First-principles data

B3 magnesium selenide was studied in r²SCAN+rVV10, where its ⟨ħω_LO⟩ equals 43 meV and its static dielectric constant ε0 in the Fröhlich polaron model equals 6.6.

LiSrP in Pnma was studied in GGA-PBEsol, where its ⟨ħω_LO⟩ equals 34 meV.

Within r²SCAN, LiBeSb in F-43m is found to have a ⟨ħω_LO⟩ of 41 meV.

Mg2Zn3Se5 in R3m was studied in GGA-PBE, where its ⟨ħω_LO⟩ equals 32 meV.

delafossite AgScO2 was studied in r²SCAN, where its ⟨ħω_LO⟩ equals 70 meV.

Within r²SCAN, sinoite (disilicon dinitride oxide) is found to have a ⟨ħω_LO⟩ of 117 meV.

Within r²SCAN, rutile germania in P42/mnm is found to have a ⟨ħω_LO⟩ of 87 meV.

BiAsO4 (bismuth arsenate) in I41/a was studied in GGA-PBEsol, where its ⟨ħω_LO⟩ equals 49 meV.